Crystal  Symmetry  Case  Functional  Remark  Result
hexagonal Mo<sub>3</sub>TlSe<sub>3</sub> (molybdenum thallium selenide)  P6<sub>3</sub>/m, no. 176  In<sub>Tl</sub> defect, 1 in 4  DFT-LDA  doubtful: it includes the strain energy of another functional's geometry  substitution energy E<sub>sub</sub> 0.30 eV
AgAlTe2  Pm  Pt substituting for Ag (site 2 of 4), 1 in 8  DFT (r2SCAN)  doubtful: it includes the strain energy of another functional's geometry  substitution energy E<sub>sub</sub> -1.43 eV
InAl3As2P2  C2  -  GFN1-xTB (tight binding)  -  atomic volume 22.5 Å³/atom
cubic BaSrScTaO<sub>6</sub>  F-43m, no. 216  -  PW91  -  electron effective mass 0.57 mₑ